Simulation summary

C₇H₇Br₂N [P2₁/c, monoclinic] by r²SCAN+rVV10 -> enthalpy of formation 0.0 eV atom⁻¹
ScHfTaO₆ (scandium hafnium tantalum oxide) [P4₂nm, tetragonal] by DFT (r2SCAN) -> enthalpy of formation -3.6 eV atom⁻¹
Ag2Rh2TiS6 [C2/m] by DFT (r2SCAN) -> enthalpy of formation -0.7 eV atom⁻¹
Mg₅Pd₂Sn₄ intermetallic [Pbam, orthorhombic] by DFT (r2SCAN) -> enthalpy of formation -0.3 eV atom⁻¹
LaPd5Sn [P4/mmm] by DFT (r2SCAN) -> enthalpy of formation -0.7 eV atom⁻¹
Ni5Ga2Ge [I4/mmm] by DFT (r2SCAN) -> enthalpy of formation -0.3 eV atom⁻¹
CsAuS (cesium gold sulfide) [Cmcm, orthorhombic] by r²SCAN+rVV10 -> enthalpy of formation -0.9 eV atom⁻¹
ZrCoRhAl [F-43m] by DFT (r2SCAN) -> enthalpy of formation -0.8 eV atom⁻¹
YScRh₂ intermetallic [Fm-3m, cubic] by DFT (r2SCAN) -> enthalpy of formation -0.9 eV atom⁻¹
AgInF₅ (silver indium fluoride) [Immm, orthorhombic] by DFT (r2SCAN) -> enthalpy of formation -2.1 eV atom⁻¹
Hg5CrO6 [C2/c] by r²SCAN+U -> enthalpy of formation -0.9 eV atom⁻¹
Li₂ZnMnCl₆ (lithium zinc manganese chloride) [R3, rhombohedral] by r²SCAN+U -> enthalpy of formation -1.7 eV atom⁻¹
RaEuHfSnO₆ [F-43m, cubic] by DFT (r2SCAN) -> enthalpy of formation -3.0 eV atom⁻¹
AgSeF₅ [Pnma, orthorhombic] by r²SCAN+rVV10 -> enthalpy of formation -1.7 eV atom⁻¹
HgTl₄OSe [P2₁/m, monoclinic] by r²SCAN+rVV10 -> enthalpy of formation -0.4 eV atom⁻¹
MgPtCuZn intermetallic [F-43m, cubic] by DFT (r2SCAN) -> enthalpy of formation -0.5 eV atom⁻¹
Ba₅Mn₃O₁₂Cl apatite by r²SCAN+U -> enthalpy of formation -2.5 eV atom⁻¹
Sr₂Au₄SnGe₃ (strontium gold tin germanide) [P-4m2, tetragonal] by DFT (r2SCAN) -> enthalpy of formation -0.5 eV atom⁻¹
U₂SnN₂ (uranium tin nitride) [I4/mmm, tetragonal] by DFT (r2SCAN) -> enthalpy of formation -1.3 eV atom⁻¹
Sr₅IrAu intermetallic [C2/c, monoclinic] by DFT (r2SCAN) -> enthalpy of formation -0.3 eV atom⁻¹
RhAu2In2Bi2 [C2/m] by DFT (r2SCAN) -> enthalpy of formation -0.2 eV atom⁻¹
Ca₂LaCu₆ intermetallic [P6/mmm, hexagonal] by DFT (r2SCAN) -> enthalpy of formation -0.1 eV atom⁻¹
Ba₂ScAlSe₅ (barium scandium aluminum selenide) [Cmc2₁, orthorhombic] by r²SCAN+rVV10 -> enthalpy of formation -2.0 eV atom⁻¹
Nb₃WS₈ (niobium tungsten sulfide) [R3m, rhombohedral] by r²SCAN+rVV10 -> enthalpy of formation -1.1 eV atom⁻¹
C₇H₄BrN [P2₁/c, monoclinic] by r²SCAN+rVV10 -> enthalpy of formation 0.1 eV atom⁻¹
Pd8AuBi2 [Imm2] by DFT (r2SCAN) -> enthalpy of formation -0.2 eV atom⁻¹
RbCuScBr6 [P1] by r²SCAN+rVV10 -> enthalpy of formation -1.4 eV atom⁻¹
Li₃B₅O₈(OH)₂ [P4₁2₁2, tetragonal] by DFT (r2SCAN) -> enthalpy of formation -2.4 eV atom⁻¹ [experiment: Li3B5O8(OH)2 (I): formation enthalpy -4724.1 kJ/mol, or -2.4481 eV/atom]
Na₆O(PO₄)I [F-43m, cubic] by DFT (r2SCAN) -> enthalpy of formation -2.0 eV atom⁻¹
KLuSiS₄ [P2₁, monoclinic] by DFT (r2SCAN) -> enthalpy of formation -1.6 eV atom⁻¹
Rb₂MoI₅Br [Fmm2, orthorhombic] by r²SCAN+U+rVV10 -> enthalpy of formation -1.0 eV atom⁻¹
HfMnZn₁₇ intermetallic [R3m, rhombohedral] by DFT (r2SCAN) -> enthalpy of formation -0.1 eV atom⁻¹